formula  symmetry  functional  volume [Å³/atom]
Ba8Mn8O23  Amm2  r2SCAN+U  13.7